Computed values

r²SCAN molecular dynamics run on WSe2, selenium recoil atom, 2H polytype (3 W neighbours), 150-atom box at 0 K on the r2SCAN+rVV10 lattice, knock-on aimed ~3° off one bond and away from its partner, 98° from head-on at a bonded neighbour, 133° from the c axis, clearing the Se atom 3.0 Å ahead by 2.3 Å (remark: not checked against measurements; from the kinematics of one head-on collision with a free atom) finished: minimum incident H ion energy to transfer the threshold displacement energy (any surviving defect) = 209 eV, minimum incident He ion energy to transfer the threshold displacement energy (any surviving defect) = 56.6 eV, minimum incident B ion energy to transfer the threshold displacement energy (any surviving defect) = 24.5 eV, minimum incident F ion energy to transfer the threshold displacement energy (any surviving defect) = 16.6 eV, minimum incident Ar ion energy to transfer the threshold displacement energy (any surviving defect) = 11.7 eV, minimum incident As ion energy to transfer the threshold displacement energy (any surviving defect) = 10.4 eV
r²SCAN molecular dynamics run on InGaZnO4, recoiling O atom, layered, Ga/Zn-ordered structure, axes b < a < c, bonded to 1 Ga and 3 In, 182-atom cell at 0 K, kicked along [-1 0.76 0.51], 20° from pointing at a bonded neighbour, on a line that passes 0.8 Å from the In atom 2.1 Å ahead (remark: this method missed its lab check in oxides; may be off, as a trajectory didn't conserve energy well; may depend on the k-points and the cell's size; from the kinematics of one head-on collision with a free atom) finished: minimum incident H ion energy to transfer the threshold displacement energy (any surviving defect) = 127 eV, minimum incident He ion energy to transfer the threshold displacement energy (any surviving defect) = 44.4 eV, minimum incident B ion energy to transfer the threshold displacement energy (any surviving defect) = 29.5 eV, minimum incident F ion energy to transfer the threshold displacement energy (any surviving defect) = 28.6 eV, minimum incident Ar ion energy to transfer the threshold displacement energy (any surviving defect) = 34.8 eV, minimum incident As ion energy to transfer the threshold displacement energy (any surviving defect) = 49.0 eV
r²SCAN molecular dynamics run on AlF3, fluorine recoil atom, α-AlF3, recoil atom with 2 Al neighbours, 176 atoms, 0 K, launched along [-0.58 -0.37 0.94 1] at 82° to the nearest bonded neighbour, passing 0.9 Å from the F atom 2.8 Å along the track (remark: not checked against measurements; from the kinematics of one head-on collision with a free atom) finished: minimum incident H ion energy to transfer the threshold displacement energy (any surviving defect) = 94.1 eV, minimum incident He ion energy to transfer the threshold displacement energy (any surviving defect) = 31.3 eV, minimum incident B ion energy to transfer the threshold displacement energy (any surviving defect) = 19.5 eV, minimum incident F ion energy to transfer the threshold displacement energy (any surviving defect) = 18.0 eV, minimum incident Ar ion energy to transfer the threshold displacement energy (any surviving defect) = 20.6 eV, minimum incident As ion energy to transfer the threshold displacement energy (any surviving defect) = 27.9 eV
r²SCAN molecular dynamics run on AlN in P63mc, recoiling Al atom, wurtzite structure, bonded to 4 N, 192-atom cell at 0 K, kicked along [-0.52 1 -0.48 0.13], 41° from pointing at a bonded neighbour, on a line that passes 0.4 Å from the Al atom 3.1 Å ahead (remark: not checked against measurements; from the kinematics of one head-on collision with a free atom) finished: minimum incident H ion energy to transfer the threshold displacement energy (any surviving defect) = 425 eV, minimum incident He ion energy to transfer the threshold displacement energy (any surviving defect) = 131 eV, minimum incident B ion energy to transfer the threshold displacement energy (any surviving defect) = 72.2 eV, minimum incident F ion energy to transfer the threshold displacement energy (any surviving defect) = 60.8 eV, minimum incident Ar ion energy to transfer the threshold displacement energy (any surviving defect) = 61.3 eV, minimum incident As ion energy to transfer the threshold displacement energy (any surviving defect) = 75.8 eV
r²SCAN molecular dynamics run on GaSb in F-43m, antimony recoil atom, PKA bonded to 4 Ga, 144-atom supercell, T = 0 K, recoil about 3° off [111] and 68° from the direction to a bonded neighbor, impact parameter 2.3 Å with the Ga atom 4.5 Å ahead (remark: not checked against measurements; from the kinematics of one head-on collision with a free atom) finished: minimum incident H ion energy to transfer the threshold displacement energy (any surviving defect) = 350 eV, minimum incident He ion energy to transfer the threshold displacement energy (any surviving defect) = 92.5 eV, minimum incident B ion energy to transfer the threshold displacement energy (any surviving defect) = 38.1 eV, minimum incident F ion energy to transfer the threshold displacement energy (any surviving defect) = 24.4 eV, minimum incident Ar ion energy to transfer the threshold displacement energy (any surviving defect) = 15.3 eV, minimum incident As ion energy to transfer the threshold displacement energy (any surviving defect) = 12.1 eV